B6Al2P7As in P3m1 | PET-OMAD-S (machine-learned potential) | softest optical mode frequency at q = 0 (negative if unstable) 55.42 cm-1
InGaS2 in P63mc | PBE+D3 | softest optical mode frequency at q = 0 (negative if unstable) 18.07 cm-1
InGaAl2Sb4 in Pmm2, at 4 GPa | PBEsol | softest optical mode frequency at q = 0 (negative if unstable) 31.25 cm-1
WSeTe in P-6m2 | PBE+D3(BJ) | softest optical mode frequency at q = 0 (negative if unstable) 27.35 cm-1